Calculated properties

Pd4Cu3Ga2 in I4/mmm, #139 by r2SCAN meta-GGA => crystallographic density Dx 10.34 g cm⁻³, formation energy with respect to competing phases 56 meV per atom, cohesive energy of the solid 4.14 eV atom⁻¹, Fermi-level density of states 0.29 per eV per atom
MgTeO4 in Cmcm, #63 by r2SCAN meta-GGA => crystallographic density Dx 4.52 g cm⁻³, formation energy with respect to competing phases 172 meV per atom, cohesive energy of the solid 4.16 eV atom⁻¹
ordered CdSe0.2S0.8 in I-4m2, #119 by r²SCAN+rVV10 => crystallographic density Dx 4.98 g cm⁻³, formation energy with respect to competing phases 5 meV per atom, cohesive energy of the solid 2.93 eV atom⁻¹
LiPt2Ge in Cmcm, #63 by r2SCAN meta-GGA => crystallographic density Dx 13.40 g cm⁻³, formation energy with respect to competing phases 101 meV per atom, cohesive energy of the solid 4.73 eV atom⁻¹, Fermi-level density of states 0.31 per eV per atom
Sr4Ca11CdO16 in I4/mmm by r²SCAN0 => crystallographic density Dx 4.15 g cm⁻³, formation energy with respect to competing phases 46 meV per atom
Zr3IrN in Cmcm, #63 by r2SCAN meta-GGA => crystallographic density Dx 9.41 g cm⁻³, formation energy with respect to competing phases -17 meV per atom, cohesive energy of the solid 7.05 eV atom⁻¹, Fermi-level density of states 0.50 per eV per atom
Ag16Cd7Ge8TaTe8Se24 in Cm by r²SCAN+rVV10 => crystallographic density Dx 5.88 g cm⁻³, formation energy with respect to competing phases 80 meV per atom, cohesive energy of the solid 3.16 eV atom⁻¹, Fermi-level density of states 0.13 per eV per atom
Mo20B11Cl in P422, #89, no spin by r2SCAN meta-GGA => crystallographic density Dx 9.00 g cm⁻³, cohesive energy of the solid 5.92 eV atom⁻¹, Fermi-level density of states 0.554 per eV per atom
LiGaI3 in P21/m by r²SCAN+rVV10 => crystallographic density Dx 4.52 g cm⁻³, formation energy with respect to competing phases -22 meV per atom, cohesive energy of the solid 2.68 eV atom⁻¹
Tl2CdGeSe4 in I-42m, #121 by r²SCAN+rVV10 => crystallographic density Dx 7.01 g cm⁻³, formation energy with respect to competing phases -21 meV per atom, cohesive energy of the solid 3.14 eV atom⁻¹; vs measured: density 6.995 g/cm³ (tetragonal, calculated from X-ray lattice parameters)
β-HfNBr in R-3m, #166 by r²SCAN+rVV10 => crystallographic density Dx 8.23 g cm⁻³, formation energy with respect to competing phases -157 meV per atom, cohesive energy of the solid 6.27 eV atom⁻¹
Ru2B3 in P63/mmc, #194 by r2SCAN meta-GGA => crystallographic density Dx 8.32 g cm⁻³, formation energy with respect to competing phases -28 meV per atom, cohesive energy of the solid 6.57 eV atom⁻¹, Fermi-level density of states 0.19 per eV per atom; vs measured: density 8.32 g/cm³ (hexagonal, theoretical density from lattice)